First-principles data

Task: estimate the r2SCAN meta-GGA result for copper in No. 225 (stretched along [211], otherwise unconstrained) (remark: past the first instability in r2SCAN).
Answer: Cauchy stress at 10% tensile strain 12.1 GPa, Cauchy stress at 12.5% tensile strain 13.5 GPa, Cauchy stress at 15% tensile strain 14.4 GPa, Cauchy stress at 17.5% tensile strain 14.8 GPa, Cauchy stress at 20% tensile strain 15.0 GPa and Cauchy stress at 22.5% tensile strain 14.6 GPa

Task: estimate the r2SCAN+rVV10 result for the band of the umbrella of CH3 bonded to C (one mode per cell) at the reacting site after the step EtSH → SEt* + H* (EtSH dissociates at a bond to H) on bare Mo(110) (1.1 nm² cell) (remark: not checked against measurements; the product may have lower forms).
Answer: IR intensity per cell with the field normal to the surface 0.1 km/mol

Q: What does DD-PBE0 on HSE06 geometries give for the (Be_Ga + Zr_Ga) complex in β-gallium oxide (charge +1, spin 1/2, on the Ga site with 4 O at a mean 1.84 Å and the Ga site with 6 O at a mean 2.00 Å, about C1 symmetry, nucleus: Ga with 4 O at 1.83 to 1.88 Å, 3.35 Å from the atom with the most spin)?
A: The ⁶⁹Ga quadrupole coupling constant is 21.9 MHz and the Voronoi atomic spin population ρ is 0.000 electrons.

Q: What does transition-state theory on rev-vdW-DF2//r2SCAN+rVV10 give for the etch step (*Si)3Si(OCH3) + H2O(g) → (*Si)2Si(OCH3)(OH) + *SiH (H2O breaking the Si-Si back bond) on Si(111), with one H on each top Si atom (1.15 nm² cell) (remark: r2SCAN+rVV10 missed its lab check on barriers)?
A: The log10 of the reaction rate per free site in s⁻¹ from the gas phase at 1 Torr and 25 °C is -23.2, the log10 of the reaction rate per free site in s⁻¹ from the gas phase at 1 Torr and 250 °C is -12.2, the log10 of the reaction rate per free site in s⁻¹ from the gas phase at 1 Torr and 600 °C is -6.2, the base-10 logarithm of the first-order rate constant in s⁻¹ for reaction of the adsorbed reactant at 25 °C is -17.9 and the base-10 logarithm of the first-order rate constant in s⁻¹ for reaction of the adsorbed reactant at 250 °C is -5.5.

Task: estimate the r2SCAN+rVV10 result for a surface Zn atom (bonded to 2 F and O, and to 2 F of the adsorbate; 2.6 Å below the adsorbate-free surface's top heavy atom) beside reacted MoF6 (split into F5MoO (with O from the slab, on Zn) and F (on Zn)) on fluorinated wurtzite ZnO(101̄0) slab, 11.9 F per nm² (surface coverage 0.75 nm⁻²) (remark: the surface is metastable, as it has a lower form; other products may be lower).
Answer: minimum Zn–F bond length 1.94 Å, longest Zn–F bond length 1.96 Å, bonded Zn–O distance 1.98 Å, closest Zn–F contact distance to the adsorbate 1.95 Å and longest Zn–F(ads) bond length 2.13 Å

Q: What does rev-vdW-DF2 give for the reaction 2 WOCl4(g) + 3 SiH4(g) → W(s) + WO2Cl2(g) + 3 SiCl2(g) + 6 H2(g) (remark: this method missed its lab check, putting depositions too far uphill)?
A: The ZPE-uncorrected reaction energy (electronic energies only) is 1.28 eV, the Δ_rG at 200 °C, p_i = 1 bar for every gas is -2.27 eV, the Δ_rG at 300 °C, p_i = 1 bar for every gas is -2.94 eV and the Δ_rG at 400 °C, p_i = 1 bar for every gas is -3.61 eV.

Task: estimate the HSE06 on r2SCAN geometries result for a Zn atom (bonded to 4 O at 1.90 to 2.28 Å) in amorphous indium gallium zinc oxide with an atomic ratio of In:Ga:Zn = 1:1:2 (non-defective cell, melt-quench realization 8) (remark: such values missed their lab check; a learned potential made the glass).
Answer: ⁶⁷Zn quadrupole coupling constant (C_Q) 36.2 MHz

Task: estimate the HSE06 hybrid DFT result for the (F_O + Mg_Al) complex in theta-alumina (charge -1, spin 1/2, on the O site with 3 Al at a mean 1.83 Å and the Al site with 6 O at a mean 1.93 Å, about C1 symmetry, nucleus: O with 3 Al at 1.77 to 1.80 Å, 1.77 Å from the atom with the most spin) (remark: this charge is never the stable one).
Answer: atomic p spin population ρ_p (PAW sphere) 0.051 electrons

Q: What does HSE06 hybrid DFT give for Hf on Ga's site near the interface of amorphous HfO2 on amorphous InGa3Zn2O8 (1.3 Å into the amorphous InGa3Zn2O8 from interface 1, at a site bonded to 5 O) (remark: one site in one model)?
A: The total spin magnetisation in charge state +1 is 0.00 μ_B, the d(Hf–O), shortest bond of the Hf atom, q = +1 is 2.017 Å and the intrinsic atomic orbital (IAO) partial charge of Hf in charge state +1 is 1.53 e.

Task: estimate the r2SCAN meta-GGA result for Pt_Zr in zirconium in No. 194.
Answer: magnetic moment on the Pt atom 0 μ_B, Ω_rel -13.7 Å³ and minimum Pt-Zr distance 3.07 Å

Task: estimate the HSE06 hybrid DFT result for the (Mg_Hf + Hᵢ) complex in monoclinic hafnium oxide (net magnetization 1 μB (q = -2), 0 μB (q = -3), metastable geometry for q = -2) (remark: one charge is never the lowest (negative U); the pair isn't bound at some charges; one vibration describes it poorly; such barriers missed their lab check, and real ones can be far lower).
Answer: classical electron trapping barrier from configuration-coordinate potential energy curves, defect charge -2 before capture 0.32 eV

Task: estimate the rev-vdW-DF2 result for O₃ adsorbed on the (211) surface of iridium precovered with 1.6 hfac per nm² (1.82 nm² cell, hfac: hexafluoroacetylacetonate) (remark: an adsorbed state may be short-lived; only a state on top of the layer, and a chemisorbed one may have been missed; it may split as it lands).
Answer: adsorbate net charge from Bader charge analysis -0.12 e, adsorption-induced work function shift Δφ 0.15 eV and highest harmonic vibrational frequency of the adsorbate 1109 cm⁻¹

Q: What does DD-r2SCAN + one-dimensional multiphonon theory with HSE06 coupling give for V_Al in zinc-blende aluminum arsenide (net magnetization 2 μB (q = +1), 3 μB (q = 0), metastable geometry for q = +1) (remark: the same atoms are lower as another defect; may be a broken-symmetry spin state; the spin is unsure; such values missed their lab check badly, and real capture can be far faster)?
A: The hole trapping cross-section at 300 K, direct multiphonon mechanism, trap charge 0 before capture is 1.8e-14 cm².

Q: What does ωB97M-V/SMD//B3LYP-D4 give for the intermediate in the aqueous cleavage of the Si-O bond of Si(CH2CH2CF3)(OH)2-OSiH3 (a cluster model of a low-k film or a silane's monolayer) by water (3 further explicit waters, in pure water, associative path; at this point: adduct)?
A: The Si–O(leaving group) Wiberg bond index is 0.54, the IAO partial charge of the central Si is 1.77 e and the charge of the departing O atom in the intrinsic atomic orbital basis is -1.04 e.

Q: What does PBEsol on r2SCAN geometries give for Ti migration by the vacancy mechanism in ZrSi2 in Cmcm (on Zr's site, paired with a vacancy of Zr, axes c < a < b) (remark: the same calculation in r2SCAN missed its lab check)?
A: The Q at fixed vacancy concentration is 5.20 eV.

Task: estimate the r2SCAN ΔSCF result for an In atom (neighbours O at 2.10, 2.11, 2.15 and 2.19 Å; H at 1.90 Å; nearest metal Zn at 3.22 Å; 1.9 Å from the defect) at an O vacancy holding two H (charge +2; as one H on metal and a hydroxyl; the missing O was bonded to 3 In and 1 Zn; nearest metals In at 2.2 Å, In at 2.4 Å, Zn at 2.5 Å, In at 3.1 Å and In at 3.2 Å) in amorphous indium gallium zinc oxide with an atomic ratio of In:Ga:Zn = 1:3:6 (remark: not checked against measurements; a learned potential made the glass; without the cell's charged background, about 0.2 eV higher per unit of positive charge).
Answer: ΔBE(In 3d) relative to the In mean in the defect-free film 0.37 eV